Calculated properties

Calculations on Sn3TeSeS2 in P-1, #2 with DFT-PBEsol yield an electronic density of states near the Fermi level (within about 0.4 eV) of 0.360 states/eV per atom and a mixing energy relative to Sn3Te2S2 and Sn3Se2S2 in the C2/m structure of 7.027 meV per atom.

With MS-B86bl, we obtain for a neutral S vacancy (site 4 of 4) in Sn4S6SeTe in Cm (24-atom cell, from the pure elements) (remark: doubtful: it includes the strain energy of another functional's geometry) a formation energy of 1.20 eV.